DFT results

AlGeO₄Rb [No. 9] was studied in GGA-PBE, where its density equals 3.56 g/cm³ and its cohesive energy equals 5.16 eV/atom.
Within r²SCAN, Mn2NiSi6 [Cmmm] is found to have a bulk modulus of 149 GPa.
ScSe₂Tl [No. 166] was studied in HSEsol, where its net magnetic moment equals 0.00 μB per atom.
AlCoGaO₄ [No. 74] was studied in r2SCAN+U, where its density equals 5.23 g/cm³ and its energy above competing phases equals 7 meV/atom.
Within HSE, CsORb [No. 216] is found to have a computed least direct gap of 1.52 eV.
Within r²SCAN, F₄Fe [No. 14] (element: Li) is found to have a computed band gap once filled with Li of 2.37 eV.
NaAuO2 [C2/m] was studied in r2SCANh, where its computed band gap equals 2.61 eV.
Within r2SCAN+U+rVV10, MnTi2O4 [P41] is found to have a density of 4.43 g/cm³ and an energy above competing phases of -4 meV/atom. As measured, MnTi2O4 (spinel, Fd-3m) has a density of 4.37 g/cm³ (pycnometry).
InLi₃ [No. 12] was studied in GGA-PBE, where its density equals 3.03 g/cm³, its energy above competing phases equals 3 meV/atom, its cohesive energy equals 2.04 eV/atom and its states at Fermi level equals 0.34 per eV per atom.
Ba₂NbO₆Rh [No. 187] was studied in r²SCAN, where its mass that the first step gives off as O2 equals 4.2 %.
Within GGA-PBE, Cl₆K₂Pd [No. 87] is found to have a net magnetic moment of 0.00 μB per atom.
Within a learned potential, on a structure that the potential relaxed and DFT didn't, BiNi3O6 [C2/m] is found to have a volume by a learned potential, on a structure that it relaxed and DFT didn't of 11.08 Å³ per atom, a formation energy by a learned potential, on a structure that it relaxed and DFT didn't of -0.913 eV per atom and an energy above rivals by a learned potential, on a structure that it relaxed and DFT didn't of 150 meV per atom.